Calculated properties

At the rev-vdW-DF2 level, a sheet of WMoS₂Se₂ (#6) (N = 2 layers) shows an energy of cleavage of 0.42 J m-2.

At the GGA-PBE level, the (100) surface of TiSi (Cmmm) (14.5 Å film) shows a near-Fermi-level density of states (DOS, window half-width ≈ 0.2 eV) of 0.658 states/eV per atom.

At the GGA-PBEsol level, the (010) ScAl₂In₃N₆ surface (#12) (t_film = 14.1 Å) shows a surface energy per unit area of 2.27 J m-2.

At the vdW-DF-cx level, a sheet of SnSTe (#156) (N = 3 layers) shows an energy of cleavage of 0.43 J m-2.

According to GGA-PBE, TaNb2N5 (Cmc21) (remark: doubtful: it includes the strain energy of another functional's geometry) has a ΔE_f of -0.92 eV per atom.

According to GGA-PBE, Li₃InGa (#160) has a near-Fermi-level density of states (DOS, window half-width ≈ 0.2 eV) of 0.209 states/eV per atom, a shear modulus (VRH average) of 25.84 GPa, a VRH Young's modulus of 62.06 GPa, an elastic modulus C11 of 84.96 GPa, an elastic modulus C12 of 13.74 GPa and an elastic modulus C13 of 7.69 GPa.

At the GGA-PBEsol level, the (112̄0) w-indium(III) nitride surface (t_film = 7.1 Å) shows a valence band maximum below the vacuum level of 5.43 eV.

At the CHGNet 0.3.0 (machine-learned potential) level, the (101) L10 NiPt surface (#123) (t_film = 17.4 Å) shows a surface energy per unit area of 1.24 J m-2.

According to GGA-PBE, TaTiV2Si8 (C222) has a volume per atom of 13.6 A^3/atom.

According to PET-OMAD-S (machine-learned potential), neutral V(Ge) (3-fold site) in SnSi₃C₂Ge₂ (#156) (vs. pure elements, 32 atoms/cell) has an E_form of 1.13 eV.

At the HSE06@PBE level, a sheet of Sn4Se5S3 (Cm) (1 layer) (remark: doubtful) shows a valence band maximum below the vacuum level of 6.61 eV.

At the r²SCAN+D3(BJ) level, D019 Mg₃Cd (remark: doubtful) shows a near-Fermi-level density of states (DOS, window half-width ≈ 0.4 eV) of 0.300 states/eV per atom.

At the GGA-PBEsol level, the (100) PdPtS₂ surface (#10) (t_film = 21.4 Å) (remark: doubtful: it includes the strain energy of another functional's geometry) shows a surface energy per unit area of 0.69 J m-2.

According to DFT-LDA, neutral V(Sn) in SnSi₇ (#146) (32-atom cell, Si-rich growth conditions) (remark: doubtful: it includes the strain energy of another functional's geometry) has an E_form of 3.38 eV.

According to rev-vdW-DF2, a sheet of BP (P63/mmc) (3 layers) has an electron affinity χ of 5.13 eV.

At the rigid-ion Morse (force field) level, the (100) SrCaTi₂O₆ surface (#121) (t_film = 8.2 Å) shows a surface energy per unit area of 1.56 J m-2.